DFT results

| compound | symmetry | functional | result |
|---|---|---|---|
| K2CdN12 | C2/m | r2SCAN+rVV10 | magnetization M 0.0 μB/atom |
| BaLaCuO2(BO3) | P4bm | r2SCAN | magnetization M 0.0 μB/atom |
| ordered Ba0.5Sr0.5TiO3 | I4mm | r2SCAN | V/N 12 Å³ per atom |
| HgLi2SiSe4 | I-42m | r2SCANh | E_f -0.9 eV per atom |